Simulation summary

compound & space group & case & theory & d(F–Ge) for the 4th–6th nearest Ge atoms [Å] & F–Ge stretching force constant for the 4th to 6th nearest Ge atoms [eV/Å²] \\
\hline
zinc-blende GeSi & F-43m & interstitial F, ordered model, charge -1 & DFT-PBEsol & 2.91 & 0.7 \\